crystal & case & theory & remark & enthalpy at 298 K relative to the separated reactants [kJ/mol] \\
\hline
precursor complex in the gas-phase ligand metathesis of InCl$_3$ with Al(CH$_3$)$_3$ giving In(CH$_3$)Cl$_2$ and Al(CH$_3$)$_2$Cl & singlet & PW6B95-D3(BJ)//ωB97X-D3(BJ) & not checked against measurements & -40.5 \\
Ga(C$_2$H$_5$)$_3$···CH$_3$OH precursor complex on the gas-phase protolysis pathway to Ga(C$_2$H$_5$)$_2$(CH$_3$O) + C$_2$H$_6$ & singlet & ωB97M-V//ωB97X-D3(BJ) & not checked against measurements & -53.9 \\
entrance-channel complex of the gas-phase SiH(CH$_3$)$_3$ + O → Si(CH$_3$)$_3$ + OH abstraction & triplet & r2SCAN-D4//ωB97X-D3(BJ) & not checked against measurements & -15.7 \\
an intermediate of the gas-phase reaction Hf(CH3O)3Cp + HOSiH2OSiH2OH → Hf(OSiH2OSiH2OH)(CH3O)2Cp + CH3OH & singlet, whose only reacting bonds are the old Hf-O and the old H-O and the new Hf-O and the new H-O, off the path; path: direct proton transfer from the second OH; second reactant: a molecular model of a pair of neighbouring silanols; surface modeled: silica & r2SCAN-D4//ωB97X-D3(BJ) & not checked against measurements & -96.5 \\
encounter complex of Ru(CH$_2$CHCHCH$_2$)(CO)$_2$ and Si$_2$H$_6$ en route to the oxidative-addition product Ru(CH$_2$CHCHCH$_2$)(SiH$_3$)$_2$(CO)$_2$ in the gas phase & singlet & PBE0-D3(BJ)//ωB97X-D3(BJ) & not checked against measurements & -121.3 \\
product complex for the gas-phase ligand-exchange reaction SiH$_2$I$_2$ + Al(C$_2$H$_5$)$_3$ → SiHI$_2$CH$_2$CH$_3$ + AlH(C$_2$H$_5$)$_2$ & singlet & PW6B95-D3(BJ)//ωB97X-D3(BJ) & not checked against measurements & -68.4 \\
reaction intermediate of WOCl$_4$ + AlH(CH$_3$)$_2$ → WH(O)Cl$_3$ + Al(CH$_3$)$_2$Cl (ligand exchange, gas phase) & singlet, with both the old and the new bonds & PBE0-D3(BJ)//ωB97X-D3(BJ) (ωB97X-V for some structures) & not checked against measurements & -102.1 \\
reactant complex of the gas-phase oxidative addition Rh(acac)(CO) + HI → RhH(acac)I(CO) & singlet; acac: acetylacetonate & PW6B95-D3(BJ)//ωB97X-D3(BJ) & not checked against measurements & -89.4 \\